Calculated properties

cubic Y2O3 in No. 206, defect pair of Si on the Y site and an O vacancy defect, charge -1, C1 symmetry, atom: the defect's Si, with 2 O and 2 Y as neighbours | r2SCAN | maximum eigenvalue of the atom's 3×3 on-site Hessian block (all other atoms frozen) 23.5 eV/Å² | middle eigenvalue of the on-site force-constant matrix with all other atoms held fixed 18.8 eV/Å² | on-site force constant along the softest direction (all other atoms fixed) 9.06 eV/Å²
HF-mediated Ge–O cleavage of GeF3-OSiH3 in water (cluster model for the oxide of SiGe), explicit solvation by 3 further H2O, 1 mol dm⁻³ etchant, by an associative mechanism | PBE0-D3(BJ)/SMD//B3LYP-D4 (remark: this method missed its lab check; no saddle was found, so a constrained structure stands in for it) | ΔG‡(TS1) relative to separated reactants (Ge–F formation + 2 H transfers, 25 °C) 31.9 kJ mol⁻¹